{"formula": "CsAlOS", "sg": "Pmm2", "xc": "PW91", "remark": "doubtful: the gap is so narrow that the bands may be crossed or inverted", "calculated Eg (direct) [eV]": 0.492}
{"formula": "RbLaAsCl", "sg": "R3m", "case": "-0.5% biaxial strain in the (0001) plane", "xc": "HSE06@PBE", "calculated Eg (direct) [eV]": 2.579}